Simulation summary

At the ωB97M-V//ωB97X-D3(BJ) level, gaseous RuCp⁺ (cation of: (cyclopentadienyl)ruthenium) shows a ground-state spin multiplicity (2S + 1) of 1. At the r²SCAN level, an O atom (bonded to 1 In and 3 Zn; 3.10 Å from the defect) at an O vacancy (charge +2; the missing O was bonded to 2 In and 2 Zn; nearest metals Zn at 1.8 Å, Zn at 2.4 Å, In at 2.6 Å, Zn at 2.6 Å and In at 2.7 Å) in indium zinc oxide (amorphous, 1 In per 3 Zn) (remark: such values missed their lab check; a learned potential made the glass) shows an oxygen-17 quadrupolar coupling C_Q of -0.90 MHz and a quadrupole asymmetry parameter η of 0.82. According to detailed balance with unit sticking on r2SCAN+rVV10//rev-vdW-DF2, cyclo-CH₂CH₂CH₂CHCH adsorbed on Ni(111) (remark: the same calculation in rev-vdW-DF2 missed its lab check on binding energies) has a lg(k_des/s⁻¹) at T = 200 °C of 3.2, a lg(k_des/s⁻¹) at T = 300 °C of 5.7 and a lg(k_des/s⁻¹) at T = 400 °C of 7.4. At the r²SCAN level, Nb on Al's site at the antiphase boundary on (110) in IrAl in Pm-3m (with a shift of 1/2[1-11], after sliding sideways from the ideal structure) shows a net atomic charge of Nb from Bader analysis, site nearest the fault plane of 1.55 e, a d_NN(Nb), site closest to fault plane of 2.559 Å, a Q_Bader(Nb), far from the fault of 1.60 e, a distance between Nb and its closest neighboring atom, far from the fault of 2.627 Å and a V_rel (far from the fault) of 8.2 Å^3. According to GGA-PBEsol, C in an interstitial position in Al₃Li in Pm-3m (remark: not checked against measurements; may not be converged with the cell's size) has a formation energy relative to the most stable C site in the extreme Al-rich limit, where a native defect has zero formation energy of 0.00 eV, a formation energy relative to the most stable C site in the extreme Li-rich limit, where a native defect has zero formation energy of 0.00 eV and a relative formation energy of C (most stable site = 0) at chemical potentials midway between the two limits of 0.00 eV. According to r2SCAN+rVV10, atomic N adsorbed on bare bixbyite Y2O3(111) (coverage 0.52 per nm²) has a minimum N-Y distance between adsorbate N and surface Y of 2.35 Å and a minimum N-O distance between adsorbate N and surface O of 1.42 Å. At the r²SCAN level, an O atom (bonded to 3 In; 3.66 Å from the defect) at an O vacancy holding one H (charge +1; as H on metal; the missing O was bonded to 2 In and 1 Ga; nearest metals Ga at 1.9 Å, In at 2.1 Å, In at 2.7 Å, In at 3.5 Å and In at 3.6 Å) in InGaZnO₄ in the amorphous phase (remark: not checked against measurements; a learned potential made the glass; without the cell's charged background, about 0.2 eV higher per unit of positive charge; with the core hole its sign may differ) shows an initial-state ΔBE(O 1s) vs. the O mean in the defect-free film of -0.37 eV and an initial-state chemical shift of the O 1s XPS binding energy from the same atom's defect-free value of 0.05 eV. According to DLPNO-CCSD(T)/CBS//B3LYP-D4 plus ωB97M-V/SMD solvation, the aqueous cleavage of the P-O bond of [PH(O)2-OCH2CH3]⁻ by acid hydrolysis with H3O⁺ (3 further explicit waters, etchant at 1 mol/L, direct path with no adduct) (remark: this method missed its lab check) has a Gibbs energy change ΔG for forming the prereaction complex from the separated reactants at 25 °C of 2.7 kJ mol⁻¹, an activation free energy with respect to the isolated reactants at 25 °C (P–O scission with new P–O bond formation and 2 H transfers) of 108.3 kJ mol⁻¹ and a Gibbs free energy of the product complex relative to the separated reactants at 25 °C of -10.6 kJ mol⁻¹. At the r2SCAN on HSE06 geometries level, a Si monovacancy in 4H-SiC (4H polytype, charge -2, spin 1, on the quasi-cubic site of Si, about Cs symmetry, nucleus: Si with 4 C at 1.82 to 1.90 Å, 4.89 Å from the atom with the most spin, mean of 2 alike) (remark: not fully relaxed) shows an integrated spin magnetization in the atom's Voronoi volume of 0.005 electrons. At the r2SCAN on r2SCAN+rVV10 geometries level, an N atom (in a molecule with no bond to the surface; bonded to 2 C and Si; accepting an H bond from O) of intact adsorbed SiH2(NEt2)2 on amorphous SiO₂ surface at a coverage of 4.1 OH per nm² (coverage 0.69 per nm²) (remark: one small patch, and a learned potential made the glass; the surface is metastable, as it has a lower form) shows a ground-state Bader charge of N of -1.52 e, a Bader charge of N with the core hole (hole charge included) of -1.34 e and a ΔN_Bader of the adsorbate (core-hole state minus ground state, overestimates charge transfer) of 0.10. According to r2SCAN+rVV10, a freestanding (100)-oriented film of rocksalt GaN (Fm-3m, 4 cation layers thick) (bare) (remark: not checked against measurements) has an E_surf (mean of both faces) of 1.4 J m-2, a total energy with respect to the bulk wurtzite structure (space group P63mc) of 1254.7 meV per cation, an energy of the crystal that it was cut from relative to the bulk wurtzite (P63mc) phase of 867.8 meV per cation and a magnitude of the vacuum-level offset between the two faces of 0.00 eV. At the transition-state theory with Eckart tunneling on PW6B95-D3(BJ)//ωB97X-D3(BJ) level, the vapor-phase ligand metathesis of TaCl₅ with Si₂H₆ giving TaHCl₄ and SiH₃SiH₂Cl (remark: not checked against measurements) shows a log10 rate constant (cm3 molecule-1 s-1, 100 °C, high-P limit) of -24.2, a log10 rate constant (cm3 molecule-1 s-1, 200 °C, high-P limit) of -22.1, a log10 rate constant (cm3 molecule-1 s-1, 300 °C, high-P limit) of -20.7 and a log10 rate constant (cm3 molecule-1 s-1, 400 °C, high-P limit) of -19.7.